DFT results

Formula & Case & Functional & Effective coordination number of Cl & Mean bond length of Cl [Å] \\
\hline
tetragonal P42/nmc ZrO₂ with Al substituting 6.25% of the cation sites and Cl substituting 3.12% of the anion sites & stress-free, one quasi-random Zr30Al2O62Cl2 cell & r2SCAN+rVV10 & 3.4 & 2.514 \\